{"compound": "TlVMo3S8", "space_group": "P-6m2", "method": "r2SCAN+rVV10", "shear modulus [GPa]": 24, "Young's modulus [GPa]": 61}